Calculated properties

We ran r²SCAN on Al$_2$SnS$_4$ (space group I422) and found that its volume is 23 A^3/atom.